Simulation summary

Nb6FeRh (space group Pm-3, cubic), neutral niobium on the rhodium site, 32-atom cell, from the pure elements
functional: DFT (r2SCAN)
E_form: 1.79 eV

Si5C (space group Cmc21), neutral F interstitial, 60-atom cell, C-rich
functional: DFT-PBEsol
E_form: -3.31 eV

Zr4ZnO2 (space group P21/m, monoclinic), neutral zinc vacancy, 28-atom cell, from the pure elements
functional: hybrid DFT (HSE06)
remark: doubtful: it includes the strain energy of another functional's geometry
E_form: 1.41 eV

KGeF2Cl (space group P21/m), neutral K interstitial, 40-atom cell, from the pure elements
functional: DFT (r2SCAN)
E_form: -0.05 eV

Ti5RuAlC3 (space group R3m, rhombohedral)
functional: hybrid DFT (HSE06)
electronic DOS in a window of about ±0.4 eV centered on the Fermi energy: 0.353 states/eV per atom

Hf2TaNb3C6 (space group P-3m1, trigonal), neutral carbon vacancy (next to 6 Nb), 48-atom cell, from the pure elements
functional: vdW-DF3-opt2
remark: doubtful: it includes the strain energy of another functional's geometry
E_form: 0.34 eV

CoAl5(11-20) (space group P-3m1, trigonal), 8.4 Å film
functional: DFT-PBEsol
theoretical band gap: 0.00 eV

OsCl4 (space group Cmmm, orthorhombic)
functional: r²SCAN-L
largest local magnetic moment (spin contribution): 1.333 Bohr magnetons